Computed values

Within MVS, the (10-10) surface of ZrCoZn intermetallic [P-62m] (11.7 Å thick) is found to have a density of states within about 0.2 eV of the Fermi level of 0.794 states/eV per atom.

Within HSE06, Hf3RuZn2 intermetallic [P4/mmm] is found to have a density of states within about 0.2 eV of the Fermi level of 0.168 states/eV per atom.

The (100) surface of CaAuAl [P4/nmm] (10.7 Å film) was studied in PBEsol, where its density of states within about 0.2 eV of the Fermi level equals 0.624 states/eV per atom.

Within HSEsol, the (10-11) surface of hexagonal close-packed Al (10.9 Å thick) is found to have a density of states within about 0.2 eV of the Fermi level of 0.419 states/eV per atom.

The (11-20) surface of TaMoN2 (tantalum molybdenum nitride) [P-6m2] (4.3 Å thick) was studied in HSE06, where its density of states within about 0.2 eV of the Fermi level equals 0.282 states/eV per atom.

Within r2SCAN, a thin (010)-oriented layer of Ba3Cu2O5 (barium copper oxide) (roughly 8 angstroms thick, using the ordered phase's crystallographic axes) is found to have a density of states within about 0.2 eV of the Fermi level of 0.695 states/eV per atom.

Within EV93, a thin (11-20)-oriented layer of Ta3TiC4 (tantalum titanium carbide) (around 8 Å thick, {110} surface in the parent cubic setting) is found to have a density of states within about 0.2 eV of the Fermi level of 0.337 states/eV per atom.

Within PBEsol, the (11-20) surface of YHfP2 (yttrium hafnium phosphide) [R-3m] (5.7 Å thick) is found to have a density of states within about 0.2 eV of the Fermi level of 0.411 states/eV per atom.

Within PBEsol, the (10-10) surface of Sr2NiCu intermetallic [P63/mmc] (3.6 Å thick) is found to have a density of states within about 0.2 eV of the Fermi level of 0.591 states/eV per atom.

The (10-10) surface of Ca2RuGa3 [P63/mmc] (14.2 Å film) was studied in HSE06, where its density of states within about 0.2 eV of the Fermi level equals 0.454 states/eV per atom.

The (11-20) surface of Sc2PAs [R-3m] (7.5 Å film) was studied in SCAN+rVV10, where its density of states within about 0.2 eV of the Fermi level equals 0.111 states/eV per atom.

HfAg intermetallic [P4/nmm] was studied in rev-vdW-DF2, where its density of states within about 0.2 eV of the Fermi level equals 0.537 states/eV per atom and its mean Fermi velocity equals 4.795 10⁵ m/s.

Within PBEsol+D3, SnAs (tin arsenide) [R3m] is found to have a density of states within about 0.2 eV of the Fermi level of 0.076 states/eV per atom.

Within HSE06, the (100) surface of CaFeSn3 [I4mm] (4.7 Å film) is found to have a density of states within about 0.2 eV of the Fermi level of 0.421 states/eV per atom, a spin polarisation near the Fermi level of 37.83 % and a largest spin moment on one atom of 2.844 μB.

The (110) surface of La4PdAg3 intermetallic [P4/mmm] (10.6 Å thick) was studied in r2SCAN+rVV10 (remark: doubtful), where its density of states within about 0.2 eV of the Fermi level equals 0.915 states/eV per atom.

Within HISS, Ba5AgZn4 intermetallic [P4/mmm] is found to have a density of states within about 0.2 eV of the Fermi level of 0.752 states/eV per atom.